Simulation summary

Compound; System; Theory; Remark; Result
one Pd adatom on free-standing graphene with a V2(H)4 divacancy, i.e. one H bonded to each of the 4 rim atoms; -; rev-vdW-DF2 on r2SCAN+rVV10 geometries; not checked against measurements; permeation barrier across the sheet, referenced to the landing site 1.15 eV
gaseous Ta(OEt)5; name: pentaethoxotantalum; ωB97M-V without VV10//ωB97X-D3(BJ); -; permanent dipole moment 1.43 D
α-quartz SiO2; N interstitial defect, charge state -1, C1 symmetry; PBEsol at r2SCAN's lattice; -; d(N–O) at the defect 1.441 Å
hydroxyl-terminated α-Al2O3(0001) (15.3 μ-OH/nm²); "band of the bend of OH bonded to two Al (the higher in wavenumber of 2 such; 4 modes per cell) at the reacting site before the step O-H* + Hf(OMe)4 → O-Hf(OMe)3* + MeOH, 1.4 nm² supercell"; rev-vdW-DF2; such values missed their lab check in r2SCAN+rVV10; ω_harm (intensity-weighted mean) 926 cm^-1
amorphous SiO2 film with Mo(110) top and bottom electrodes and 1.8 × 10¹⁴ cm⁻² of extra oxygen; "O atom (bonded to 3 Mo at 2.00 to 2.10 Å; 1.2 Å outside the electrode's outer plane) in a stack"; r2SCAN ΔSCF; "atoms' shifts narrowly missed their lab check; one small model of the interface; the stack has a lower, rebuilt form; the oxide's binding energies are probably too high"; O 1s core-level binding energy referenced to E_F and calibrated against one experimental peak 530.19 eV
an isolated pair of neutral F and Rh atoms; lowest electronic state found, the interaction energy over the bare nuclei's repulsion; scalar-relativistic r2SCAN; not checked against measurements; "V(r)/[Z₁Z₂e²/(4πε₀r)] at a separation of 1.1 Å 0.00541; V(r)/[Z₁Z₂e²/(4πε₀r)] at a separation of 1.2 Å 0.00317; V(r)/[Z₁Z₂e²/(4πε₀r)] at a separation of 1.3 Å 0.00161; V(r)/[Z₁Z₂e²/(4πε₀r)] at a separation of 1.4 Å 0.000531; V(r)/[Z₁Z₂e²/(4πε₀r)] at a separation of 1.5 Å -0.000208; V(r)/[Z₁Z₂e²/(4πε₀r)] at a separation of 1.6 Å -0.000703"
sublimation 1/2 Cu2(C9H19N2O)2(s) → CuC9H19N2O(g) (C9H19N2O has SMILES CCOC(=NC(C)C)[N-]C(C)C); molecular solid, P21/c, 2 f.u. per primitive cell; r2SCAN-D4//rev-vdW-DF2; the same calculation in rev-vdW-DF2 missed its lab check on differences between like compounds; "E_sub (no ZPE or thermal corrections) 317.7 kJ/mol; subl. enthalpy (298 K) 310.9 kJ/mol"
a free-standing (100) film of 6 cation layers cut from polar orthorhombic (Pca21) Hf0.5Zr0.5O2; polar axis c, Hf and Zr in alternate planes, with 4 H2O taken up on each face per 26 Å² cell; r2SCAN+rVV10; "not checked against measurements; some molecules are loosely bound and turn easily; sensitive to the arrangement of H"; "electron potential energy in vacuum outside the positive polar surface minus that outside the negative one -0.27 eV; shift in bulk-based ionization potential from the bare-slab value (averaged over both surfaces) -2.21 eV"
the reaction Rh(CH2CHCHCH2)Cp(g) + 5/6 chd(g) → Rh(s) + 3/2 C6H6(g) + CpH(g) + 4/3 H2(g); chd: 1,3-cyclohexadiene; CCSD(T) with measured sublimation enthalpies; -; ΔH_298K for the reaction -0.77 eV
tellurium–lead neutral-atom pair in isolation; lowest electronic state obtained, classical binary collision, repulsive part of the potential only, lead on tellurium at rest, incident energy in the lab frame; scalar-relativistic r2SCAN; not checked against measurements; "stopping cross section due to elastic nuclear collisions at 262 eV 752 eV Å²; stopping cross section due to elastic nuclear collisions at 787 eV 1490 eV Å²; stopping cross section due to elastic nuclear collisions at 2624 eV 2910 eV Å²; stopping cross section due to elastic nuclear collisions at 7871 eV 4850 eV Å²"
Cu_Ni in δ-Ni2Si(100) (Ni-terminated, 3.8 Å below the surface); shortest axis b, longest axis c; rev-vdW-DF2; "this method missed its lab check on pure metals; the clean slab may be magnetic"; Cu-on-Ni substitutional formation energy E_form with chemical potentials from the elemental solids (Ni ferromagnetic) 0.83 eV
amorphous Ga-Zn-O with Ga:Zn = 1:2; "O atom (bonded to 1 Ga and 3 Zn; 2.86 Å from the defect) at an O vacancy holding one H (charge -1; as H on metal; the missing O was bonded to 1 Ga and 3 Zn; nearest metals Zn at 1.5 Å, Zn at 1.6 Å, Zn at 1.8 Å, Zn at 2.0 Å and Zn at 3.3 Å)"; LAK on r2SCAN geometries; "such values missed their lab check; a learned potential made the glass; metals trap two of the electrons, and in HSE06 such forms are almost never as stable as charge +1"; C_Q (e²qQ/h) of ¹⁷O 3.72 MHz